DFT results

AM05 gives neutral carbon in an interstitial position (C_i) in ScMo2Al4 (space group I4/mmm, #139) (relative to the pure elements, supercell of 28 atoms) (remark: doubtful: it includes the strain energy of another functional's geometry) a formation energy E_f of 1.3 eV.

HSE06 gives a neutral scandium antisite on the hafnium site (Sc_Hf) in Sc3HfCu2 (space group P4/mmm, #123) (relative to the pure elements, supercell of 24 atoms) (remark: doubtful: it includes the strain energy of another functional's geometry) a formation energy E_f of 0.1 eV.

r²SCAN-L predicts that a neutral tellurium monovacancy (V_Te) (site 7 of 7) in Pb3CdSn3Te7 (space group P1, #1) (relative to the pure elements, supercell of 28 atoms) (remark: doubtful: it includes the strain energy of another functional's geometry) has a formation energy E_f of 2.1 eV.

TM predicts that a neutral palladium antisite on the tin site (Pd_Sn) (site 2 of 2) in TiPd12Sn3 (space group P4/mmm, #123) (relative to the pure elements, supercell of 32 atoms) (remark: doubtful: it includes the strain energy of another functional's geometry) has a formation energy E_f of 2.3 eV.

PET-OMat-S (machine-learned potential) predicts that a neutral Co vacancy in ZrNbCo4 (space group F-43m) (24-atom cell, from the pure elements) has a formation energy E_f of 1.9 eV.

PBEsol+D3(BJ) predicts that a neutral N interstitial in Al6NAsSb4 (space group C2) (36-atom cell, from the pure elements) (remark: doubtful: it includes the strain energy of another functional's geometry) has a formation energy E_f of -1.2 eV.

PET-OMat-S (machine-learned potential) predicts that neutral nitrogen in an interstitial position (N_i) in Hf2GeSb (space group R3m, #160) (relative to the pure elements, supercell of 28 atoms) has a formation energy E_f of -0.6 eV.

HSE06 gives a neutral iridium monovacancy (V_Ir) in TaIrSi (space group Pnma, #62) (relative to the pure elements, supercell of 24 atoms) (remark: doubtful: it includes the strain energy of another functional's geometry) a formation energy E_f of 3.4 eV.